| crystal | symmetry | system | functional | remark | valence band maximum below the vacuum level [eV] | experimental value |
|---|---|---|---|---|---|---|
| C8H8Cu2N8 | P21/c, No. 14 | (0 1 1)-oriented surface, top layer N, then N2H, from the bulk band edges | r2SCAN+rVV10 | - | 5.74 | - |
| Ag2CdS3SeSn | Cm, No. 8 | (1 1 1)-oriented surface, top layer S, then Sn, from the bulk band edges | HSE | - | 6.01 | - |
| AgCuIn2Se4 | I-4, No. 82 | (1 0 1)-oriented surface, top layer Se, then In, Se and In, from the bulk band edges | r2SCAN+rVV10 | - | 5.34 | - |
| Co3Cr4O24P6 | P-1, No. 2 | (0 0 1)-oriented surface, top layer O, then Cr, O and P, from the bulk band edges | r2SCAN+U | - | 6.72 | - |
| Al6O11Sr2 | Pnnm, No. 58 | (0 1 0)-oriented surface, top layer SrO2, then Sr, from the bulk band edges | HSE | - | 5.49 | - |
| Y2Si2O7 | P21/m | (001) surface, ending in 2 O over Si, from the bulk band edges | HSE | - | 9.25 | - |
| BaNb2O6 | C2221, No. 20 | (0 1 0)-oriented surface, top layer 4 O, then 2 O, from the bulk band edges | HSE | - | 6.99 | - |
| anatase O2Ti | - | (1 0 0)-oriented surface, top layer O2Ti, then O2Ti, from the bulk band edges | r²SCAN | - | 7.52 | O2Ti (anatase, I41/amd): ionisation energy = 7.3 eV (valence band maximum relative to vacuum) |
| glaserite K3NaO8S2 | - | (0001)-oriented surface, top layer a half-occupied layer of K, then O, from the bulk band edges | HSE | - | 7.29 | - |
| AsPSiZn | Cc, No. 9 | (0 1 0)-oriented surface, top layer ZnAs, then SiP, from the bulk band edges | r²SCAN | - | 5.38 | - |
| BaCuLaS3 | Pnma, No. 62 | (1 0 1)-oriented surface, top layer S, then S, from the bulk band edges | r²SCAN | - | 5.37 | - |
| Sr2MgH6 | P-3m1 | (0001) surface, ending in Sr over 3 H, from the bulk band edges | r²SCAN | - | 3.82 | - |
| Sr2CoWO6 | P21/c | (001) surface, ending in O over 2 Sr, from the bulk band edges | r2SCAN+U | - | 3.84 | - |
| farringtonite Mg3O8P2 | P21/c, No. 14 | (0 0 1)-oriented surface, top layer a half-occupied layer of Mg, then O, from the bulk band edges | r²SCAN | - | 6.93 | - |
| ClKO3 | Pnma, No. 62 | (0 1 0)-oriented surface, top layer O, then KClO, from the bulk band edges | r²SCAN | - | 7.27 | - |
| marcasite-type RuSb2 | - | (1 1 0)-oriented surface, top layer Sb, then Sb and 2 Ru, from the bulk band edges | r²SCAN | - | 4.61 | - |
| Al2F9Fe | P-3m1, No. 164 | (0001)-oriented surface, top layer a half-occupied layer of F, then Al, from the bulk band edges | r2SCAN+U | - | 11.94 | - |
| Ba3Sr3As2P4 | P-62m | (11-20) surface, ending in 2 Ba over Ba, from the bulk band edges | HSE | The ionisation energy lies outside the usual range, so it may be wrong | 1.89 | - |
| CaIn2O4 | Fd-3m, No. 227 | (3 1 1)-oriented surface, top layer a half-occupied layer of In, then 3 O, from the bulk band edges | r²SCAN | - | 5.85 | - |
| B4Mg | Pnma, No. 62 | (1 0 1)-oriented surface, top layer 2 B, then B, from the bulk band edges | r²SCAN | - | 3.58 | - |
| Cs2O4Te | Pnma, No. 62 | (0 0 1)-oriented surface, top layer Cs, then 2 O, from the bulk band edges | r²SCAN | - | 5.83 | - |
| MgSn5Te6 | C2/m, No. 12 | (0 1 0)-oriented surface, top layer Sn2Te2, then MgSnTe2, from the bulk band edges | r2SCAN+rVV10 | - | 4.47 | - |
| Ruddlesden–Popper Ca3Mn2O7 | Cmc21, No. 36 | (1 0 0)-oriented surface, top layer O, then Ca, from the bulk band edges | r2SCAN+U | - | 4.38 | - |
| Li4NpO5 | I4/m, No. 87 | (1 1 0)-oriented surface, top layer Li, then O and Li, from the bulk band edges | HSE | - | 6.67 | - |
| Ba3CoNb2O9 | P-3m1 | (10-11) surface, ending in half a plane of CoO2 over BaO, from the bulk band edges | r2SCAN+U | - | 5.15 | - |
| La6MoO12 | R-3, No. 148 | (0001)-oriented surface, top layer 3 O, then 3 O and 3 La, from the bulk band edges | r²SCAN | - | 5.70 | - |
| GeV4S8 | I-4m2 | (110) surface, ending in 2 S over 2 S and 2 V, from the bulk band edges | r²SCAN | - | 5.29 | - |
| BiGaNi2Zr2 | I-42d, No. 122 | (1 1 2)-oriented surface, top layer GaBi, then 2 Ni, from the bulk band edges | HSE | - | 5.08 | - |
| BaH9Re | P63/mmc, No. 194 | (10-12)-oriented surface, top layer H, then 2 H and 2 H, from the bulk band edges | HSE | - | 7.38 | - |
| BaGa2Sb2 | Pnma, No. 62 | (1 0 0)-oriented surface, top layer GaSb, then Sb, from the bulk band edges | r2SCAN+rVV10 | - | 4.63 | - |
| As4Ga4SZn | R3m, No. 160 | (01-120)-oriented surface, top layer As4Ga4SZn, then As4Ga4SZn, from the bulk band edges | HSE | - | 5.36 | - |
| F3NSr3 | Pm-3m, No. 221 | (1 0 0)-oriented surface, top layer SrF2, then Sr2NF, from the bulk band edges | r²SCAN | - | 2.00 | - |